First-principles data

When SnHg3S4 (space group P-43m) is calculated with DFT (PBEsol) (remark: doubtful: the gap is so narrow that the bands may be inverted), the hole conductivity effective mass (directional harmonic mean) is 0.893 mₑ.

We ran TASK on SrMgSe2 (space group R-3m) and found that its hole conductivity effective mass (directional harmonic mean) is 0.487 mₑ.

When ordered Cd0.8Mg0.2Se0.1S0.1Te0.8 (space group P1) is calculated with r2SCAN meta-GGA, the hole conductivity effective mass (directional harmonic mean) is 0.276 mₑ and the ΔH_mix relative to Cd4MgSTe4 (Cm) and Cd4MgSeTe4 (Cm) is 0.136 meV/atom.

We ran r2SCAN meta-GGA on SrYAgSe3 (space group P21/m) and found that its hole conductivity effective mass (directional harmonic mean) is 0.663 mₑ.

We ran r2SCAN meta-GGA on ordered Si0.625Ge0.375N2 (space group P-1) and found that its hole conductivity effective mass (directional harmonic mean) is 0.710 mₑ and its ΔH_mix relative to SiN2 (Pa-3) and GeN2 (Pa-3) is 16.37 meV/atom.

When ordered Si0.5Ge1.5C3 (space group Cm) is calculated with GFN1-xTB (tight binding), the hole conductivity effective mass (directional harmonic mean) is 0.405 mₑ and the ΔH_mix relative to Si2C3 (Cm) and Ge2C3 (Cm) is -11.04 meV/atom.

When Al3B2P4As (space group Cm) is calculated with r2SCAN meta-GGA (remark: doubtful), the hole conductivity effective mass (directional harmonic mean) is 0.336 mₑ.

When GaAl4N2P3 (space group I-4m2) is calculated with mBEEF (remark: doubtful), the hole conductivity effective mass (directional harmonic mean) is 0.350 mₑ.

We ran r2SCAN meta-GGA on LaBiO2Te (space group I4mm) and found that its hole conductivity effective mass (directional harmonic mean) is 0.604 mₑ.

We ran r2SCAN+rVV10 on Rb2CdF4 (space group I4/mmm) and found that its hole conductivity effective mass (directional harmonic mean) is 0.979 mₑ.

When ordered Na0.5Li0.5MnCl3 (space group R3) is calculated with r2SCAN+rVV10 (remark: doubtful), the hole conductivity effective mass (directional harmonic mean) is 3.283 mₑ.

When ordered BeHg0.5Zn0.5S2 (space group Cm) is calculated with r2SCAN+D4, the hole conductivity effective mass (directional harmonic mean) is 0.542 mₑ.

When Sn5S6 (space group C2/m) is calculated with r2SCAN meta-GGA, the hole conductivity effective mass (directional harmonic mean) is 0.417 mₑ.

We ran DFT (PBEsol) on ordered CsAl0.5Ga0.5C2O6 (space group P-1) (remark: doubtful: it relaxed to a cell whose proportions differ from the given one's by over 8%) and found that its hole conductivity effective mass (directional harmonic mean) is 4.815 mₑ and its ΔH_mix relative to CsAlC2O6 (R-3) and CsGaC2O6 (R-3) is 0.864 meV/atom.

We ran rev-vdW-DF2 on a freestanding sheet of ordered Sb2S0.5Se0.5Te2 (space group Cm) (2 monolayers) and found that its hole conductivity effective mass (directional harmonic mean) is 0.366 mₑ.

We ran r2SCAN meta-GGA on MgAgCl3 (space group P-31m) (remark: doubtful) and found that its hole conductivity effective mass (directional harmonic mean) is 1.843 mₑ.